Within HSE06-D3(BJ) on r²SCAN+rVV10 geometries, a bilayer of BiTeCl (Te-Bi-Cl from the bottom) in AbC CaB stacking (sites lettered from the bottom, anions in capitals) (remark: not checked against measurements) is found to have a potential step ΔV (upper minus lower vacuum) of -2122.5 mV.
Within HSE06-D3(BJ) on r²SCAN+rVV10 geometries, an R-type WSi2N4 bilayer with AbBcBbA BcCaCcB stacking (biaxial strain ε = +2%, site order: bottom to top, uppercase = anion) (remark: not checked against measurements) is found to have a potential step ΔV (upper minus lower vacuum) of 160.0 mV.
a bilayer of GaSe-type Ga2SSe (S-Ga-Ga-Se from the bottom) on SnS2 in AbC CaaC stacking (stacking sequence read from the bottom up, capital letters denote anions, lattice-matched by strain) was studied in HSE06-D3(BJ) on r²SCAN+rVV10 geometries (remark: not checked against measurements), where its potential step ΔV (upper minus lower vacuum) equals 222.3 mV.
Within HSE06-D3(BJ) on r²SCAN+rVV10 geometries, a bilayer of GaSe-type In2SeTe (Se-In-In-Te from the bottom) on GaSe-type In2SeTe (Te-In-In-Se from the bottom) in AbbA BccB stacking (sites lettered from the bottom, anions in capitals) (remark: not checked against measurements) is found to have a potential step ΔV (upper minus lower vacuum) of 27.6 mV.
a bilayer of GaSe-type GaInSe2 (Se-Ga-In-Se from the bottom) on GaSe-type GaInSe2 (Se-In-Ga-Se from the bottom) in AbbA BccB stacking (stacking listed bottom to top, anions in uppercase) was studied in HSE06-D3(BJ) on r²SCAN+rVV10 geometries (remark: not checked against measurements), where its potential step ΔV (upper minus lower vacuum) equals -12.1 mV.
a bilayer of GaSe-type Ga2SSe (Se-Ga-Ga-S from the bottom) on PtSe2 in AbC AccA stacking (sites lettered from the bottom, anions in capitals, strained to a common lattice) was studied in optB86b-vdW (remark: not checked against measurements), where its potential step ΔV (upper minus lower vacuum) equals -24.1 mV, its rigid-layer shear mode frequency equals 15.2 cm⁻¹ and its interlayer breathing frequency ωLB in the rigid-layer model equals 25.5 cm⁻¹.
Within optB86b-vdW, a bilayer of GaSe-type Ga2SeTe (Se-Ga-Ga-Te from the bottom) on ZrSe2 in AbC BaaB stacking (stacking sequence read from the bottom up, capital letters denote anions, lattice-matched by strain) (remark: not checked against measurements; rough, as the gap is nearly or fully closed) is found to have a potential step ΔV (upper minus lower vacuum) of 376.5 mV, a rigid-layer shear mode frequency of 11.9 cm⁻¹ and an interlayer breathing frequency ωLB in the rigid-layer model of 26.8 cm⁻¹.
Within rev-vdW-DF2, an antiparallel bilayer of H-WTe2 on ZrS2 in AbC BaB stacking (sites lettered from the bottom, anions in capitals, strained to a common lattice) (remark: not checked against measurements; rough, as the gap is nearly or fully closed) is found to have a potential step ΔV (upper minus lower vacuum) of 479.2 mV, a rigid-layer shear mode frequency of 10.4 cm⁻¹ and an interlayer breathing frequency ωLB in the rigid-layer model of 31.1 cm⁻¹.
Within HSE06-D3(BJ) on r²SCAN+rVV10 geometries, AbbA BaaB AbbA BaaB-stacked 4-layer GaS (stacking listed bottom to top, anions in uppercase) (remark: not checked against measurements) is found to have a potential step ΔV (upper minus lower vacuum) of 0.0 mV and an out-of-plane 2D polarisation (positive upwards) of 0.000 pC/m.
Within optB86b-vdW, an antiparallel bilayer of GaSe-type InS on SnSe2 in AbC CbbC stacking (stacking sequence read from the bottom up, capital letters denote anions, lattice-matched by strain) (remark: not checked against measurements) is found to have a potential step ΔV (upper minus lower vacuum) of 25.2 mV.
Within HSE06-D3(BJ) on r²SCAN+rVV10 geometries, a PtSSe (S-Pt-Se from the bottom) on SnS2 bilayer with the top layer displaced halfway from the AbC AcB toward the AbC BaC stacking (stacking sequence read from the bottom up, capital letters denote anions, lattice-matched by strain) (remark: not checked against measurements) is found to have a potential step ΔV (upper minus lower vacuum) of 690.0 mV.
Within HSE06-D3(BJ) on r²SCAN+rVV10 geometries, a bilayer of H-MoSTe (Te-Mo-S from the bottom) on MoSe2 in AbA BcB stacking (stacking sequence read from the bottom up, capital letters denote anions, lattice-matched by strain) (remark: not checked against measurements) is found to have a potential step ΔV (upper minus lower vacuum) of -1524.0 mV.
a bilayer of PtSSe (Se-Pt-S from the bottom) on H-MoTe2 in AbA BcA stacking (stacking sequence read from the bottom up, capital letters denote anions, lattice-matched by strain) was studied in rev-vdW-DF2 (remark: not checked against measurements), where its potential step ΔV (upper minus lower vacuum) equals -961.4 mV, its rigid-layer shear mode frequency equals 17.3 cm⁻¹ and its interlayer breathing frequency ωLB in the rigid-layer model equals 25.0 cm⁻¹.
a bilayer of PtSSe (S-Pt-Se from the bottom) on ZrS2 in AbC CbA stacking (sites lettered from the bottom, anions in capitals, strained to a common lattice) was studied in optB86b-vdW (remark: not checked against measurements), where its potential step ΔV (upper minus lower vacuum) equals 884.0 mV.
Within rev-vdW-DF2, a bilayer of GaSe-type GaInTe2 (Te-Ga-In-Te from the bottom) in AbbA AbbA stacking (stacking listed bottom to top, anions in uppercase) (remark: not checked against measurements) is found to have a potential step ΔV (upper minus lower vacuum) of -131.1 mV.
Within HSE06-D3(BJ) on r²SCAN+rVV10 geometries, a bilayer of WSiGeN4 (N-Si-N-W-N-Ge-N from the bottom) on WSi2N4 in AbBcBbA CbBaBbC stacking (stacking sequence read from the bottom up, capital letters denote anions, lattice-matched by strain) (remark: not checked against measurements) is found to have a potential step ΔV (upper minus lower vacuum) of -557.6 mV.